Computed values

We ran r²SCAN on Fe6Cu3PdNi2 [P4/mmm, no. 123] and found that its heat of formation is 0.0 eV/atom.
When CuNbMo14 [Cmmm, no. 65] is calculated with MACE-MPA-0 (machine-learned potential), the lowest zone-center optical phonon frequency (negative if imaginary) is 95.94 cm⁻¹.